Computed values

According to PBEsol on r2SCAN geometries, the recoil ejection of HfF from the surface of hydroxylated monoclinic HfO2(001), with 7.6 bridging OH per nm², then modified (added HF: 5.7 per nm²) (outward-normal kick to the whole HfF group, 5 Hf-O and 1 Hf-F bonds to the surface, Hf 1.93 Å below the highest atom, 1.06 nm² cell, 0 K) (remark: not checked against measurements) has a frozen-atom removal energy (to take neutral HfF far away with every atom frozen) of 20.60 eV.